Simulation summary

Calculations on the (110) surface plane of Sc4O (Cmce, #64) (8.4 Å film) with HSE06 yield a DOS within ~0.2 eV of E_F of 0.949 states/eV per atom. Calculations on the (100) surface plane of Zn5Pd6Fe (C2/m, #12) (6.5 Å film) with HSE06 yield a DOS within ~0.2 eV of E_F of 0.294 states/eV per atom, a degree of spin polarisation around E_F of -6.18 % and a maximum atom-resolved spin moment of 3.624 Bohr magnetons. With PBEsol, we obtain for the (110) surface plane of AlNiLaMg (Cmc21, #36) (11.9 Å film) a DOS within ~0.2 eV of E_F of 0.603 states/eV per atom. Calculations on the (11-20) surface plane of VCaB4 (P6/mmm, #191) (7.6 Å film) with HSE06 yield a DOS within ~0.2 eV of E_F of 0.164 states/eV per atom. Calculations on the (100) surface plane of Zn4Pt2Sr (P42/mnm, #136) (11.5 Å film) with GAM yield a DOS within ~0.2 eV of E_F of 0.339 states/eV per atom. With HSE06, we obtain for a (110) film of Pd3PtW2 (about 9 Å thick (on the ordered crystal's own axes), with Ag for the outermost Pd) a DOS within ~0.2 eV of E_F of 0.402 states/eV per atom. With LDA, we obtain for the (001) surface plane of Fe (Fm-3m, #225) (10.2 Å film) (remark: doubtful) a DOS within ~0.2 eV of E_F of 1.417 states/eV per atom, a degree of spin polarisation around E_F of -17.39 % and a maximum atom-resolved spin moment of 2.440 Bohr magnetons. With PBEsol, we obtain for SrPt2In2 (C2/m) a DOS within ~0.2 eV of E_F of 0.421 states/eV per atom, a Hill shear modulus of 24.57 GPa, a modulus of elasticity (Hill average) of 66.58 GPa, a Poisson's ratio from the Hill-averaged bulk and shear moduli of 0.355, a longitudinal wave speed c_L in a polycrystal of 3.294 km/s and a polycrystalline transverse sound velocity of 1.563 km/s. With HSE06, we obtain for Au4In2SnSb (I4/mmm) (remark: doubtful) a DOS within ~0.2 eV of E_F of 0.281 states/eV per atom. Calculations on PtIr3 (P4/mmm, #123) with r²SCAN yield a DOS within ~0.2 eV of E_F of 0.998 states/eV per atom and a mean magnitude of the group velocity on the Fermi surface of 5.213 10⁵ m/s. With r2SCAN+rVV10, we obtain for the (110) surface plane of L10 RhV (3.8 Å film) a DOS within ~0.2 eV of E_F of 1.326 states/eV per atom. With PBEsol, we obtain for the (001) surface of Pd8AuZn2 (C2/m) (11.8 Å film) a DOS within ~0.2 eV of E_F of 0.890 states/eV per atom. Calculations on a (001) film of La5P4As (about 11 Å thick ({110} on the underlying cubic axes), with Sc for the outermost La) with vdW-DF3-opt2 yield a DOS within ~0.2 eV of E_F of 0.585 states/eV per atom. Calculations on SnInZn2Ba (P4/nmm, #129) with vdW-DF-C09 yield a DOS within ~0.2 eV of E_F of 0.340 states/eV per atom. Calculations on the (110) surface of FePd4 (I4/m) (12.9 Å film) with r²SCAN yield a DOS within ~0.2 eV of E_F of 0.752 states/eV per atom, a degree of spin polarisation around E_F of -64.85 % and a maximum atom-resolved spin moment of 3.516 Bohr magnetons. With SCAN+rVV10, we obtain for the (101) surface of NbPd (P4/mmm) (6.9 Å film) (remark: doubtful) a DOS within ~0.2 eV of E_F of 0.992 states/eV per atom. With HISS, we obtain for the (10-10) surface of MnFeAs (P-62m) (10.7 Å film) a DOS within ~0.2 eV of E_F of 0.298 states/eV per atom, a degree of spin polarisation around E_F of 18.63 % and a maximum atom-resolved spin moment of 4.142 Bohr magnetons. Calculations on AlPtHf (P-62m, #189) with r²SCAN yield a DOS within ~0.2 eV of E_F of 0.360 states/eV per atom. Calculations on GaIrGe2 (Cmcm, #63) with PBEsol yield a DOS within ~0.2 eV of E_F of 0.216 states/eV per atom, a Hill shear modulus of 63.75 GPa, a modulus of elasticity (Hill average) of 166.2 GPa, a Poisson's ratio from the Hill-averaged bulk and shear moduli of 0.304, a longitudinal wave speed c_L in a polycrystal of 4.676 km/s and a polycrystalline transverse sound velocity of 2.483 km/s. Calculations on the (100) surface plane of Al4CuNiRu2 (I4mm, #107) (4.0 Å film) with PBEsol yield a DOS within ~0.2 eV of E_F of 0.747 states/eV per atom. With HSE06, we obtain for the (110) surface plane of HfY2P3 (I4/mmm, #139) (13.6 Å film) a DOS within ~0.2 eV of E_F of 0.229 states/eV per atom. With HSE06, we obtain for the (101) surface plane of Ga3Nb4Ta (I4/mcm, #140) (11.3 Å film) (remark: doubtful: the average over energy may be far from the value at the Fermi level itself, and can even change the other way) a DOS within ~0.2 eV of E_F of 0.637 states/eV per atom. Calculations on Fe7Mn (Cmmm, #65) with PBEsol yield a DOS within ~0.2 eV of E_F of 1.015 states/eV per atom, a degree of spin polarisation around E_F of 45.97 %, a Hill shear modulus of 106.4 GPa, a modulus of elasticity (Hill average) of 276.1 GPa, a maximum atom-resolved spin moment of 2.189 Bohr magnetons and a Poisson's ratio from the Hill-averaged bulk and shear moduli of 0.297. With r2SCAN+SOC, we obtain for the (100) surface plane of CuHfSiAs (P4/nmm, #129) (5.4 Å film) a DOS within ~0.2 eV of E_F of 0.679 states/eV per atom. Calculations on a (010) film of RhIrW (about 9 Å thick (on the ordered crystal's own axes), with Ni for the outermost Ir) with PBEsol yield a DOS within ~0.2 eV of E_F of 0.966 states/eV per atom. Calculations on the (100) surface plane of In3CuSr (I4mm, #107) (6.7 Å film) with r2SCAN+SOC yield a DOS within ~0.2 eV of E_F of 0.525 states/eV per atom. Calculations on the (010) surface of SrPtZn (Pnma) (6.7 Å film) with r²SCAN yield a DOS within ~0.2 eV of E_F of 0.343 states/eV per atom. Calculations on YAsO (Imm2) with PBEsol yield a DOS within ~0.2 eV of E_F of 0.191 states/eV per atom. With HSE06, we obtain for TaZrC2 (Pmmn, #59) a DOS within ~0.2 eV of E_F of 0.213 states/eV per atom. Calculations on the (11-20) surface plane of AlCu4Pt3 (R3m, #160) (6.8 Å film) with vdW-DF3-opt1 yield a DOS within ~0.2 eV of E_F of 0.691 states/eV per atom. With PBEsol, we obtain for the (010) surface plane of La5BaSb6 (C2/m, #12) (13.9 Å film) (remark: doubtful: this method may have relaxed the cell to another structure than the given one) a DOS within ~0.2 eV of E_F of 0.448 states/eV per atom. Calculations on the (001) surface plane of Ag2Pd5 (C2/c, #15) (3.6 Å film) with rev-vdW-DF2 yield a DOS within ~0.2 eV of E_F of 1.565 states/eV per atom.